Crystal & Symmetry & Theory & Average volume per atom [Å³/atom] \\
\hline
Pt$_{2}$GeSi & P2$_{1}$/m, no. 11 & PET-OMat-S (machine-learned potential) & 16.1 \\